We ran r2SCAN+D3(BJ) on a freestanding sheet of Sb4STe5 (C2/m) (2 ML) and found that its ionization energy is 4.86 eV.

When the (100) surface of CsRb4Br5 (I4/mmm) (9.8 Å film) is calculated with r2SCAN+D3(BJ), the ionization energy is 5.64 eV.

When the (11-20) face of Ca2MgO3 (P-3m1) (6.5 Å thick film) is calculated with sX-LDA, the ionization energy is 5.01 eV.

We ran TPSS on a freestanding sheet of HgTeSe2 (C2/m) (5 ML) and found that its ionization energy is 4.98 eV.

We ran HSEsol on the (11-20) face of TlCdSbCl6 (P312) (10.2 Å thick film) and found that its ionization energy is 7.55 eV.

When the (10-10) face of Sc2S3 (R-3c) (7.4 Å thick film) is calculated with vdW-DF-cx, the ionization energy is 6.42 eV.

When the (10-10) face of LiSbF6 (R-3) (4.5 Å thick film) is calculated with r2SCAN, the ionization energy is 7.71 eV.

We ran vdW-DF3-opt1 on the (001) face of BaSiSe3 (C2/m) (16.0 Å thick film) and found that its ionization energy is 5.14 eV.

We ran mBEEF on a neutral S vacancy in a sheet of PtS2 (36-atom cell) (remark: doubtful) and found that its ionization energy is 6.25 eV.

When the (010) face of KHO (P21/c) (9.8 Å thick film) is calculated with r2SCAN+rVV10, the ionization energy is 4.30 eV.

When the (11-20) face of Sr2AuN (R-3m) (3.8 Å thick film) is calculated with HSE06, the ionization energy is 3.10 eV.

When a sheet of Al2Se3 (P3m1) (2 layers) is calculated with HLE17 (remark: doubtful), the ionization energy is 8.09 eV.